iron platinum silicide FePtSi4 (space group R-3m), (11-20) surface, 3.8-Å-thick slab by PET-OMat-S (machine-learned potential) => surface energy 1.3 J/m2
Li2AuAlAs2 (space group R3m), (11-20) surface, 8.5 Å film by revPBE+D3(BJ) (remark: doubtful: it includes the strain energy of another functional's geometry) => surface energy 0.8 J/m2
hexagonal LaCl3 (space group P63/m), (0001) surface, 6.6 Å film by DFT-PBE => surface energy 0.3 J/m2
tantalum niobium nitride Ta5NbN6 (space group P-62m), (10-10) surface, 4.5-Å-thick slab by DFT-PBE (remark: doubtful: it includes the strain energy of another functional's geometry) => surface energy 3.4 J/m2
indium aluminum nitride InAlN2 (space group R-3m), (11-20) surface, 6.2-Å-thick slab by r2SCAN+D4 => surface energy 2.1 J/m2
sodium zinc hafnium oxide Na2ZnHfO4 (space group C2/m), (010) surface, 7.8-Å-thick slab by SevenNet-l3i5 (machine-learned potential) => surface energy 1.4 J/m2
hafnium titanium oxide HfTiO4 (space group Pmma), (100) surface, 7.8-Å-thick slab by DFT-PBEsol => surface energy 0.8 J/m2
W2MoSi6 (space group Fmmm), (001) surface, 20.4 Å film by DFT-PBEsol => surface energy 2.6 J/m2